Compound, Space group, Case, Method, Result
Cd4HgS3Te2, Cm, "(010) surface, 4.3 Å film", GGA-PBEsol, valence band maximum below the vacuum level 5.6 eV
SrCoNi2, R-3m, -, GGA-PBEsol, length of lattice vector a 4.007 Å; cell parameter along the c axis 15.39 Å; density 6.142 g/cm3; average nearest-neighbor distance 2.468 Å; smallest interatomic separation 2.334 Å
Co-Pd-Ni compound CoPdNi2, P-6m2, "(11-20) facet, 5.1 Å slab", r²SCAN, density of states within about 0.2 eV of the Fermi energy 0.860 states/eV per atom; spin polarisation of the electronic states near the Fermi level -57.44 %; maximum atom-resolved spin moment 2.115 Bohr magnetons
HfCoNi4, F-43m, "Au substituting for Ni, 1 in 16", HISS, density of states within about 0.4 eV of the Fermi energy 0.311 states/eV per atom; spin polarisation of the electronic states near the Fermi level 9.82 %; net μ_spin per cell 14.23 Bohr magnetons; maximum atom-resolved spin moment 1.913 Bohr magnetons